- Bi4TiS8 (space group F-43m, No. 216): DFT-r2SCAN E_f -0.61 eV atom⁻¹
- VMoO2 (space group Pc, No. 7), (010) surface plane: r2SCAN+U H adsorption energy at an anion site 0.02 eV